Calculated properties

Within PBEsol ΔSCF on r2SCAN geometries, a C–Sn defect pair (C_Si–Sn_Si) in silicon-I (charge 0, atom: C with 3 Si at 1.98 Å and 1 Sn at 2.28 Å, part of the defect) (remark: such values missed their lab check; one k-point can split like atoms by about 0.3 eV) is found to have a C 1s core-level binding energy shift relative to substitutional C on the Si site in charge state 0 of -0.26 eV.